Task: estimate the binary-encounter-Bethe (BEB) theory on G0W0 levels//ωB97X-D3(BJ) result for gaseous Sb(NMe2) (name: (dimethylamido)antimony) (remark: not checked against measurements; a ground state's spin is unsure).
Answer: total EI cross section (8 eV) 0.183 Å², total EI cross section (10 eV) 1.06 Å², total EI cross section (12 eV) 2.12 Å², total EI cross section (15 eV) 3.76 Å², total EI cross section (20 eV) 6.83 Å² and total EI cross section (30 eV) 10.8 Å²

Task: estimate the r2SCAN result for RuSi (ruthenium monosilicide) (space group #221) (under (110)[001] shear, all other stress components relaxed) (remark: this method missed its lab check; in r2SCAN an instability sets in before the peak).
Answer: ideal shear strength (first maximum of the true stress) 17.1 GPa and normalized ideal shear strength τ_max/G 0.227

Task: estimate the transition-state theory on PBEsol with r²SCAN+rVV10's prefactor result for a single Pb adatom on Cl-terminated Si(111) (one Cl per surface Si atom) (remark: the same calculation in r2SCAN+rVV10 missed its lab check on barriers).
Answer: single-path hopping rate in the most favourable direction at 25 °C 1.1e+08 s⁻¹, single-path hopping rate in the most favourable direction at 100 °C 8e+08 s⁻¹, single-path hopping rate in the most favourable direction at 250 °C 8.1e+09 s⁻¹ and single-path hopping rate in the most favourable direction at 400 °C 2.9e+10 s⁻¹

Q: What does r2SCAN give for 3C-SiC:Mg (F-43m, [Mg] = 1.5×10²¹ cm⁻³, 3.12% of Si sites) (neutral dopants on a regular lattice, r2SCAN cell of the dopant-free crystal, SOC off) (remark: not checked against measurements; its carriers are neither clearly free nor bound)?
A: The E_C(doped) − E_C(undoped) with the host cores aligned is 0.104 eV, the spectral weight retained by the conduction band edge is 98 %, the magnesium character of the conduction band edge is 0.8 % and the E_c(minority spin) − E_c(majority spin) is 0.013 eV.

Q: What does HSE06 ΔSCF on r²SCAN+rVV10 geometries give for a C atom (in C2H5O; bonded to 3 H and C) of the adsorbed product of the step OH* + EtOH → OEt* + H2O on hydroxylated β-Ga2O3(010), with 5.8 terminal OH and 5.8 bridging OH per nm² (coverage 0.73 per nm²) (remark: not checked against measurements; the product may have lower forms)?
A: The ΔBE C 1s (ref. C bonded to 3 H and C in gas-phase EtOH) is -1.05 eV.

Task: estimate the HSE06 ΔSCF on r²SCAN+rVV10 geometries result for a W atom (in Cl5W; bonded to 5 Cl, and to O of the surface) of reacted WCl6 (split into Cl5W (on Hf and O) and Cl (on Hf)) on pristine monoclinic HfO2(-111) (0.76 nm⁻² coverage) (remark: its lab check passed, but had no case like this; its calibration, in a metal, may not carry over; other products may be lower; less sure, as electrons probably drifted into a level that the hole pulls down; less sure for a transition metal in a compound).
Answer: E_B(W 4f7/2) (adsorbate-free surface E_vac = 0, calibrated to one experimental line) 41.57 eV

Q: What does HSE06 on r²SCAN geometries give for a Ga atom (bonded to 4 O; 3.69 Å from the defect) at an O vacancy holding one H (charge +1; as H on metal; the missing O was bonded to 2 Ga and 1 Zn; nearest metals Ga at 1.7 Å, Zn at 3.0 Å, Ga at 3.0 Å, Ga at 3.2 Å and Ga at 3.5 Å) in amorphous Ga-Zn oxide (Ga:Zn = 2:1) (remark: such values missed their lab check; a learned potential made the glass; includes a lasting rearrangement of the glass)?
A: The NQCC C_Q for Ga-71 is -15.8 MHz.

Q: What does HISS give for O interstitial near the interfaces of Hf0.5Zr0.5O2 on SiO2 on Si(001) (3.3 Å into the amorphous Hf0.5Zr0.5O2 from interface 3, the second interface of SiO2 with Hf0.5Zr0.5O2, bonded to 1 Hf + 2 Zr at charge -2) (remark: one site in one model; shallow levels aren't counted; includes a wider rearrangement of the stack; the defect moves or rebonds away from this site)?
A: The single stable charge state over the full range of E_F in the Si gap is -2 e.

Task: estimate the r²SCAN+rVV10 result for diffusion of the interstitial O along the coincidence interface of Si-terminated CoSi2(111) with two sheets of graphene (3 surface cells on 7 of graphene, rotated 10.9°, with graphene strained by 0.1% and 0.1%) (remark: the same calculation in r2SCAN missed its lab check; an idealized interface).
Answer: energy barrier to migration along [-101] 0.58 eV, energy barrier to migration along [1-21] 0.58 eV, minimum migration barrier over directions, relative to the bulk value -0.56 eV and migration barrier in the easiest direction minus the bulk's, plus the segregation energy -2.07 eV

Q: What does r²SCAN + T-matrix and Boltzmann transport give for a Na-on-C substitution in beta-silicon carbide (1×10²⁰ defects per cm³ in the +2 charge state, 1 unpaired spin each, Na displaced from the lattice site, without phonon-carrier scattering) (remark: this method missed its lab check on dopants that give free carriers; the defect's scattering is probably a little low; leaves out scattering by the defect's spin or reorientation; rough, as an atom is too loosely held to be harmonic)?
A: The lattice thermal conductivity κ_L at 200 K is 200 W/mK, the lattice thermal conductivity κ_L at 400 K is 132 W/mK and the lattice thermal conductivity κ_L at 600 K is 100 W/mK.

Task: estimate the r2SCAN result for an O atom (bonded to 3 In and 1 Ga; 3.67 Å from the defect) at an O vacancy (charge 0; the missing O was bonded to 1 In and 2 Ga; nearest metals In at 1.8 Å, Ga at 1.8 Å, Ga at 2.7 Å, Ga at 3.0 Å and In at 3.6 Å) in amorphous indium gallium oxide with an atomic In:Ga ratio of 2:1 (remark: not checked against measurements; a learned potential made the glass; the structure isn't a minimum in HSE06; it may ionize in a larger cell; with the core hole its sign may differ).
Answer: O 1s binding energy shift in the initial-state approximation, relative to the O mean in the pristine film -0.32 eV and defect-induced initial-state shift in the O 1s binding energy of the same atom 0.00 eV

Task: estimate the HISS result for an O vacancy plus added NH near the interface between amorphous HfO2 and the amorphous In3GaZn2O8 beneath it (distance from interface 1 into the amorphous In3GaZn2O8: 0.5 Å) (remark: one site in one model; a metastable level in HSE06; the passivant doesn't stay bonded at the defect; includes a wider rearrangement of the stack; its depth differs with its charge; the same calculation in HSE06 missed its lab check).
Answer: (+2/+1) charge transition level above the VBM of amorphous In3GaZn2O8 1.58 eV

Q: What does r2SCAN give for an isolated [0001] nanowire with a diameter of 0.46 nm, made of Ta2N (ditantalum nitride) (space group #164) (Ta4N2 per period, 6 atoms in total) (remark: magnetic here, unlike the bulk, perhaps spuriously; another spin state competes)?
A: The largest local magnetic moment on any atom is 0.10 μ_B, the minimum local magnetic moment (negative if antiparallel to the largest) is -0.02 μ_B and the net total of the atom-resolved magnetic moments (6-atom cell) is 0.19 μ_B.

Q: What does PBEsol give for Hf0.5Zr0.5O2 in the tetragonal P42/nmc structure with Al replacing 6.25% of the cations and F replacing 3.12% of the anions (relaxed lattice parameters and positions (zero stress), one Hf15Zr15Al2O62F2 SQS, no configurational averaging) (remark: the same calculation in r2SCAN+rVV10 missed its lab check)?
A: The direction-averaged clamped-strain static permittivity is 48.2, the lowest principal low-frequency permittivity at constant strain, electronic plus ionic is 19.6, the intermediate principal static dielectric constant at constant strain is 58.3 and the largest principal low-frequency dielectric constant, clamped (fixed strain) is 66.7.

Q: What does ωB97X-D3(BJ) give for Ni(CH2CHCH2)Cp + SiH(CH3)3 → NiHCp + Si(CH2CHCH2)(CH3)3 (ligand exchange, gas phase)?
A: The r_Ni–H (new bond in product 1) is 1.54 Å, the MBO of the newly formed Ni–H bond in product 1 is 0.97, the q_Hirshfeld(Ni) in product 1 is 0.21 e, the length of the new silicon–carbon bond in the second reaction product is 1.89 Å, the Mayer bond order between the newly bonded Si and C atoms in the second product is 1.03 and the Hirshfeld atomic charge of Si in the second reaction product is 0.39 e.

Task: estimate the PBEsol result for HfO2:Sc (Pca2₁, 6.25% cation-site substitution, 1.56% of O sites vacant for charge balance) (+1% biaxial strain relative to the polar phase's (001) plane, lowest-energy orientation for this phase, one Hf30Sc2O63 SQS cell) (remark: not checked against measurements).
Answer: energy referenced to the polar Pca21 film -5.4 meV per formula unit

Task: estimate the r²SCAN+rVV10 result for gallium and vanadium co-doped ZrO2, monoclinic P21/c polymorph, 3.12% and 3.12% of cation sites respectively (relaxed lattice parameters and positions (zero stress), one Zr30GaVO64 SQS, no configurational averaging) (remark: not checked against measurements).
Answer: energy relative to the polar o-phase (Pca2_1) -30.0 meV per formula unit

Task: estimate the r²SCAN+rVV10 result for the reaction NH3 → NH2* + H* (dissociative adsorption) on bare wurtzite ZnO(10-10) (cell area 1.34 nm²) (remark: not checked against measurements).
Answer: reactant adsorption energy (negative if bound) -1.48 eV, E(product) − E(separated reactants) -0.65 eV and E_product − E_separated reactants at the lowest-energy site found -1.28 eV

Task: estimate the ωB97M-V/C-PCM//B3LYP-D4 result for the breaking of the P–O linkage by HF in water for phosphosilicate glass modeled as the PO(OH)2-OSi(OH)3 cluster (explicit solvation by 3 further H2O, 1 mol dm⁻³ etchant, by an associative mechanism) (remark: this method missed its lab check).
Answer: ΔG of the reactant complex vs. separated reactants (25 °C) -13.5 kJ mol⁻¹

Q: What does TASK give for N on Ge's site near the interface of pseudomorphic Si0.5Ge0.5 on Si(001) (at a depth of 3.1 Å in the Si0.5Ge0.5 from interface 1) (remark: one site in one model; the same calculation in HSE06 missed its lab check)?
A: The (0/-1) charge transition level above the VBM of Si0.5Ge0.5 is 0.26 eV.

Q: What does HSE06 give for Sr on As's site in As2Se3 (space group C2/m) (on the 4i site with 3 Se neighbours at a mean 2.47 Å) (remark: a charge may not be stable; this method missed its lab check)?
A: The transition level (+1/-1) above E_v is 0.08 eV and the transition level (+1/-1) below E_c is 0.94 eV.

Q: What does r²SCAN-D4/SMD//B3LYP-D4 give for the aqueous cleavage of the Si-Si bond of SiF3-SiH2CH3 (a cluster model of carbon-doped silicon) by water (model with 3 extra explicit waters, reacting associatively in pure water) (remark: this method missed its lab check)?
A: The ΔG of the reactant complex vs. separated reactants (25 °C) is 19.0 kJ mol⁻¹, the G_rel of the 1st TS (forming Si–O bond, 25 °C, zero at separated reactants) is 22.5 kJ mol⁻¹, the free energy of intermediate 1 (adduct) at 25 °C with respect to the separated reactants is 12.2 kJ mol⁻¹, the Gibbs free energy of TS2 (Si–O bond formation) relative to the separated reactants at 25 °C is 44.3 kJ mol⁻¹, the relative Gibbs energy of the adduct INT2 (25 °C, separated reactants as zero) is 37.2 kJ mol⁻¹ and the Gibbs energy of the third transition state relative to the separated reactants (Si-Si breaks and H transfer, 25 °C) is 110.6 kJ/mol.

Task: estimate the ωB97X-D3(BJ) result for the gas-phase protolysis SnCl4 + CH3C(O)OH → Sn(CH3C(O)O)Cl3 + HCl.
Answer: r_Sn–O (new bond in product 1) 2.08 Å, MBO of the newly formed Sn–O bond in product 1 1.07, q_Hirshfeld(Sn) in product 1 0.60 e, length of the new hydrogen–chlorine bond in the second reaction product 1.28 Å and Mayer bond order between the newly bonded H and Cl atoms in the second product 0.99

Q: What does PBEsol + Landauer transport give for chlorine at a coherent Σ3 (111)[1-10] twin boundary in face-centered cubic rhodium (solute in place of Rh, solute density per area 3.2 nm⁻²) (remark: the same calculation in r2SCAN missed its lab check on pure metals' clean boundaries; may not be converged)?
A: The excess specific resistance relative to the clean boundary is 0.193 fΩ m², the area-specific resistance is 0.271 fΩ m², the R̄ is 37.3 % and the Landauer G/A is 1.377 ×10¹⁵ S/m².

Task: estimate the r2SCAN result for an extra Mo atom in amorphous MgAl2O4 (mean over cells' lowest sites) (remark: not checked against measurements; a learned potential made the glass).
Answer: transition level (+4/+3) above E_v 1.51 eV, triple donor level (+3/+2) above E_v 2.44 eV, double donor level (+2/+1) above E_v 2.75 eV and donor level (+1/0) above E_v 3.57 eV

Task: estimate the HSE06 on r²SCAN geometries result for a Ga atom (bonded to 5 O; 2.51 Å from the defect) at an O vacancy holding two H (charge +2; as one H on metal and a hydroxyl; the missing O was bonded to 2 In and 2 Ga; nearest metals Ga at 1.9 Å, Ga at 2.4 Å, In at 2.5 Å, In at 3.0 Å and In at 3.4 Å) in amorphous phase of In-Ga-Zn-O with 2:3:1 cation stoichiometry (remark: such values missed their lab check; a learned potential made the glass).
Answer: NQCC C_Q for Ga-71 20.9 MHz

Task: estimate the r2SCAN result for InAs (indium arsenide) (space group #216) (stretched along [211], otherwise unconstrained).
Answer: lowest phonon frequency at 17.5% tensile strain (small-supercell wavevectors, translational modes excluded, negative if imaginary) 1.04 THz

Q: What does r2SCAN give for an isolated [100] nanowire with a diameter of 2.04 nm, made of Ir (iridium) (space group #225) (88 atoms in one repeat length) (remark: this method missed its lab check on elements' work functions)?
A: The workfunction ϕ is 5.16 eV.

Q: What does PBEsol give for a single Ru atom adsorbed at a close-packed step of Au(100) (remark: the same calculation in r2SCAN+rVV10 missed its lab check on barriers; the adatom is metastable, as it's lower once it enters or rearranges the surface)?
A: The E_a for hopping on the upper terrace is 1.307 eV, the step-edge diffusion barrier (hopping along the step's foot) is 0.699 eV, the step-descent barrier by hopping, from the upper step edge is 1.597 eV and the Ehrlich–Schwoebel barrier for hopping (step-descent saddle energy minus terrace saddle energy) is 0.297 eV.

Q: What does ωB97M-V/SMD//B3LYP-D4 give for the third intermediate in the aqueous cleavage of the Si-N bond of Si(NH2)2(OH)-N(SiH3)2 (a cluster model of silicon nitride) by HF with HCl (3 further explicit waters, etchant at 1 mol/L, its parts already together, associative path; at this point: adduct)?
A: The Wiberg bond order (WBO) of the silicon–nitrogen bond to the leaving group is 0.63, the IAO atomic charge at the Si centre is 1.79 e, the IAO charge on the leaving N is -1.33 e and the Si-F WBO (newly formed bond) is 0.49.

Task: estimate the r²SCAN+rVV10 result for one N atom on free-standing graphene with a divacancy rebuilt as three pentagons and three heptagons (at the penetration transition state) (remark: bonds of the sheet break open).
Answer: total magnetic moment 0.00 μ_B

Q: What does r2SCAN give for a Zn atom (bonded to 4 O at 1.87 to 2.06 Å) in amorphous phase of In-Ga-Zn-O with 1:2:1 cation stoichiometry (quenched structure 7, no defects) (remark: such values missed their lab check; a learned potential made the glass)?
A: The zinc-67 quadrupolar coupling C_Q is -20.2 MHz and the EFG asymmetry parameter η is 0.78.